Computed values

According to HISS+SOC, a Cs₂HfCl₄Br₂(100) slab (#12) (6.4 Å thick film) has an EA of 1.69 eV.
At the r²SCAN level, a Na₃VBr₆(100) slab (#5) (13.4 Å thick film) shows an EA of 5.69 eV.
At the LDA level, a Ga₅N₂P₃(100) slab (#44) (5.4 Å thick film) shows an EA of 4.73 eV.
According to HSE06, a (001) film of RhNbO4 (about 13 Å thick (on the ordered crystal's own axes)) has an EA of 5.11 eV.
According to SG4, a Li₂SrAsH(100) slab (#63) (4.2 Å thick film) has an EA of 1.82 eV.
According to r²SCAN+D3(BJ)-ATM, an Ag₂CdSiSSe₃(010) slab (#8) (8.2 Å thick film) has an EA of 4.30 eV.
At the PBEsol+D3(BJ) level, the (100) surface of Sr2ZnPAs (P21/m) (21.1 Å film) shows an EA of 2.01 eV.
According to MS-PBEl, a Mg₃S₂Se(100) slab (#71) (7.4 Å thick film) has an EA of 3.04 eV.
At the TM level, a CaPtH₄(100) slab (#71) (7.7 Å thick film) shows an EA of 3.59 eV.
According to r²SCAN, the (001) surface of SnO2 (Fd-3m) (4.5 Å film) has an EA of 4.82 eV. In the lab, SnO2 (P42/mnm) shows an electron affinity of 4.8 eV.
According to HISS, a film with its surfaces parallel to the (100) planes of KCuO₂ (about 9 Å thick, with rubidium in place of the outermost potassium) has an EA of 2.07 eV.
At the r²SCAN level, an YMoN₃(100) slab (#40) (5.6 Å thick film) shows an EA of 2.89 eV.